DFT results

[DFT (PBE)] Ag6PAs (P-6m2): a = 4.601 Å, unit cell dimension c = 8.182 Å, density ρ = 8.336 g/cm^3, mean nearest-neighbour distance = 2.646 Å
[DFT (PBE)] Pt7NiGe4Si4 (Pm, No. 6): a = 5.682 Å, b = 3.641 Å, unit cell dimension c = 12.20 Å, density ρ = 12.02 g/cm^3, mean nearest-neighbour distance = 2.442 Å, lattice parameter β (conventional cell) = 90.03 °